{"formula": "Al2SeSTe", "sg": "Cc", "xc": "mBJ", "remark": "doubtful", "hole eff. mass (directional harmonic avg.) [m_0]": 2.012}
{"formula": "lanthanum gadolinium aluminum fluoride (La2GdAl3F18)", "sg": "Immm", "xc": "PBEsol", "remark": "doubtful", "hole eff. mass (directional harmonic avg.) [m_0]": 5.919}
{"formula": "intermetallic Sr2MgBi2", "sg": "Cmc21", "xc": "LDA", "hole eff. mass (directional harmonic avg.) [m_0]": 0.463}
{"formula": "cesium lead bromide (Cs2PbBr4)", "sg": "C2/m", "xc": "TASK", "hole eff. mass (directional harmonic avg.) [m_0]": 2.323}
{"formula": "thallium lead iodide (Tl2PbI4)", "sg": "C2/m", "xc": "SCAN+rVV10", "remark": "doubtful", "hole eff. mass (directional harmonic avg.) [m_0]": 0.932}
{"formula": "ordered GaTe0.5Se0.5", "sg": "C2/m", "xc": "r²SCAN+D3(BJ)", "hole eff. mass (directional harmonic avg.) [m_0]": 0.311}
{"formula": "ordered InSe0.75S0.25", "sg": "P2/m", "case": "two-dimensional structure, N = 2 layers", "xc": "r²SCAN+rVV10", "hole eff. mass (directional harmonic avg.) [m_0]": 4.305}
{"formula": "ordered PbSnSe0.5STe0.5", "sg": "Amm2", "xc": "TASK", "hole eff. mass (directional harmonic avg.) [m_0]": 0.106}
{"formula": "barium strontium chromium fluoride (BaSr2CrF8)", "sg": "P-1", "xc": "PBEsol+SOC", "remark": "doubtful", "hole eff. mass (directional harmonic avg.) [m_0]": 7.501}
{"formula": "rubidium barium bromide (RbBaBr3)", "sg": "Pmmn", "xc": "LDA", "remark": "doubtful", "hole eff. mass (directional harmonic avg.) [m_0]": 2.551}
{"formula": "Si2S3", "sg": "R-3", "xc": "rev-vdW-DF2", "hole eff. mass (directional harmonic avg.) [m_0]": 0.678}
{"formula": "Hf4ZrSnN8", "sg": "Amm2", "xc": "r²SCAN", "hole eff. mass (directional harmonic avg.) [m_0]": 0.585}
{"formula": "AgHg2GaSe3S", "sg": "Cm", "xc": "HSE06", "hole eff. mass (directional harmonic avg.) [m_0]": 0.227, "ΔH_mix relative to AgHg2GaSe4 (I-42m) and AgHg2GaS4 (I-42m) [meV per atom]": 2.829}
{"formula": "ordered Na0.5Li0.5VSe0.25S1.75", "sg": "Cm", "xc": "PBEsol", "hole eff. mass (directional harmonic avg.) [m_0]": 1.061, "G_VRH [GPa]": 56.67, "Hill-averaged Young's modulus [GPa]": 138.2, "largest normal-mode wavenumber at the simulation cell's Brillouin-zone center [cm^-1]": 456.8, "ΔH_mix relative to NaLiV2S4 (P-3m1) and NaLiV2Se4 (P-3m1) [meV per atom]": 4.033, "isotropic Poisson ratio (VRH)": 0.220}
{"formula": "C16N8H48BrCl3", "sg": "P1", "xc": "PBEsol", "remark": "doubtful", "hole eff. mass (directional harmonic avg.) [m_0]": 2.649}
{"formula": "InGaSe3", "sg": "P21/m", "case": "sheet, 2 layers", "xc": "rVV10", "hole eff. mass (directional harmonic avg.) [m_0]": 0.412}